First-principles data

orthorhombic Sr2MnN3 [Cmce, no. 64] by HSE06 → calculated band gap 1.6 eV
tetragonal CaRu2As2 [I4/mmm, no. 139] by HSE06 → calculated band gap 0.0 eV